DFT results

1. Zr2InZn (space group P4/mmm): PET-OMAD-S (machine-learned potential) K_0 100 GPa